Computed values

Crystal, Symmetry, Case, Functional, Remark, Substitution energy [eV]
barium strontium titanium selenide (BaSrTiSe4), P2_1/m, "Zr dopant on a Ti site, 1-in-4 replacement", mBEEF, doubtful: it includes the strain energy of another functional's geometry, -0.4
silver hafnium chloride (Ag2HfCl6), -, "Pb dopant on an Ag site in a sheet, 1-in-8 replacement", PET-OMat-S+D3(BJ) (machine-learned potential), -, -0.6
Cd5S3Se2, Immm, "Bi dopant on a S site (site 1 of 2), 1-in-9 replacement", DFT-HSE06, doubtful: it includes the strain energy of another functional's geometry, 3.0
strontium lanthanum copper telluride (SrLaCuTe3), Cmcm, "Mg dopant on a Cu site, 1-in-6 replacement", DFT-PBEsol, -, -0.4
LaCu2Bi2S2O4, C2/m, "B substituting for S, 1 in 8", r2SCAN+D3(BJ), -, 2.6
GaSF, -, "Cd dopant on a Ga site in a sheet, 1-in-12 replacement", DFT-r2SCAN, -, 3.1
Ba3Sr intermetallic, P-6m2, "Cs dopant on a Ba site (next to 12 Ba), 1-in-27 replacement", PET-MAD-S 1.6 (machine-learned potential), -, 0.5
niobium palladium silicide (NbPdSi), Pnma, "Co dopant on a Pd site, 1-in-8 replacement", DFT-HSE06, -, 0.9